vdW-DF2 run on (010)-oriented orthorhombic Hf2NTi surface (Immm, No. 71), 6.1 Å film (remark: doubtful: it includes the strain energy of another functional's geometry) finished: γ_surf = 1.72 J m-2
PBEsol run on (11-20)-oriented rhombohedral CuRh3 surface (R-3m, No. 166), 6.7 Å film finished: γ_surf = 2.65 J m-2
PET-OMat-S (machine-learned potential) run on (10-10)-oriented rhombohedral AuBi2Cs3Rb2 surface (R-3m, No. 166), 9.1 Å film finished: γ_surf = 0.19 J m-2
PET-MAD-S 1.6 (machine-learned potential) run on ZrPd2Cu (I4/mmm), (100) surface, 7.9 Å film finished: γ_surf = 2.04 J m-2
PBEsol run on (110)-oriented tetragonal Mg2SeTe surface (P4/mmm, No. 123), 14.3 Å film finished: γ_surf = 0.26 J m-2
MS-B86bl run on (101)-oriented tetragonal AlMo4Nb5 surface (P4/mmm, No. 123), 9.5 Å film (remark: doubtful: it includes the strain energy of another functional's geometry) finished: γ_surf = 2.93 J m-2
SevenNet-0 (machine-learned potential) run on (101)-oriented tetragonal N2OZr2 surface (I4/mmm, No. 139), 3.8 Å film finished: γ_surf = 0.77 J m-2
PBEsol run on KSnH (P21/m), (010) surface, 9.2 Å film finished: γ_surf = 0.45 J m-2
PBEsol run on (110)-oriented cubic CoRuY2 surface (Fm-3m, No. 225), 7.1 Å film finished: γ_surf = 1.69 J m-2
PBEsol run on (100)-oriented orthorhombic GePtSi2Zr2 surface (Pmn2_1, No. 31), 6.0 Å film finished: γ_surf = 1.73 J m-2
PET-OMAD-S (machine-learned potential) run on (110)-oriented tetragonal MgRh5Zn4 surface (P4/mmm, No. 123), 4.2 Å film finished: γ_surf = 1.78 J m-2
PBEsol run on Ga5N2PAs2 (R3m), (11-20) surface, 7.3 Å film finished: γ_surf = 0.35 J m-2
r2SCAN+D3(BJ) run on (100)-oriented tetragonal Sb2Zn surface (P4_32_12, No. 96), 8.9 Å film (remark: doubtful: it includes the strain energy of another functional's geometry) finished: γ_surf = 0.61 J m-2
HSEsol run on EuFe2P2 (I4/mmm), (101) surface, 3.5 Å film (remark: doubtful: it includes the strain energy of another functional's geometry) finished: γ_surf = 0.87 J m-2
r2SCAN+D3(BJ)+SOC run on (110)-oriented orthorhombic SnTi3 surface, 15.0 Å film (remark: doubtful: it includes the strain energy of another functional's geometry) finished: γ_surf = 2.02 J m-2
optB88-vdW run on (10-10)-oriented hexagonal GeHfIr surface (P6_3mc, No. 186), 11.0 Å film (remark: doubtful: it includes the strain energy of another functional's geometry) finished: γ_surf = 1.94 J m-2
PBEsol run on TaPd (P4/nmm), (110) surface, 11.6 Å film finished: γ_surf = 2.33 J m-2
r2SCAN run on (010)-oriented monoclinic Co2Sc3Si4 surface (C2/m, No. 12), 5.8 Å film finished: γ_surf = 1.99 J m-2
MACE-MPA-0 (machine-learned potential) run on (110)-oriented orthorhombic GeRhY surface (Pnma, No. 62), 5.4 Å film finished: γ_surf = 1.42 J m-2
LDA run on (10-10)-oriented hexagonal La3NiRh2Sn3 surface (P-62m, No. 189), 6.5 Å film (remark: doubtful: it includes the strain energy of another functional's geometry) finished: γ_surf = 1.26 J m-2
r2SCAN run on (110)-oriented tetragonal YZnZr2 surface (P4mm, No. 99), 9.3 Å film finished: γ_surf = 1.31 J m-2
PET-MAD-S 1.6 (machine-learned potential) run on (10-10)-oriented hexagonal AlIn2La6 surface (P-62m, No. 189), 14.6 Å film finished: γ_surf = 0.88 J m-2
MACE-MPA-0 (machine-learned potential) run on (311)-oriented cubic Pt surface (Fm-3m, No. 225), 4.7 Å film finished: γ_surf = 1.87 J m-2 [experiment: Pt (Fm-3m): mean surface energy 2.28 J/m² (at the melting point)]
PBEsol run on (100)-oriented orthorhombic BaNiO5Yb2 surface (Immm, No. 71), 3.7 Å film finished: γ_surf = 1.11 J m-2
HSE06 run on Y2RhAl4Ge2 (I4/mmm), (101) surface, 8.1 Å film (remark: doubtful: it includes the strain energy of another functional's geometry) finished: γ_surf = 1.47 J m-2
rSCAN run on RhAsP (P21), (100) surface, 16.2 Å film (remark: doubtful: it includes the strain energy of another functional's geometry) finished: γ_surf = 1.09 J m-2
PBEsol run on (100)-oriented tetragonal CdPb2SSe2 surface (I4mm, No. 107), 8.4 Å film finished: γ_surf = 0.28 J m-2
LDA run on (001)-oriented orthorhombic CuNi2Ti surface (Pmmn, No. 59), 8.7 Å film (remark: doubtful: it includes the strain energy of another functional's geometry) finished: γ_surf = 2.44 J m-2
LDA run on (100)-oriented tetragonal CrMoW surface (P4/nmm, No. 129), 9.1 Å film (remark: doubtful: it includes the strain energy of another functional's geometry) finished: γ_surf = 3.69 J m-2
HSE06 run on (100)-oriented tetragonal Cd5SSe4 surface (I-4m2, No. 119), 6.4 Å film finished: γ_surf = 0.36 J m-2
PBEsol run on (010)-oriented monoclinic La2O6PtZn surface (P2_1/c, No. 14), 11.4 Å film finished: γ_surf = 1.40 J m-2
optB86b-vdW run on (001)-oriented tetragonal AgAu2 surface (I4/mmm, No. 139), 12.3 Å film (remark: doubtful: it includes the strain energy of another functional's geometry) finished: γ_surf = 1.13 J m-2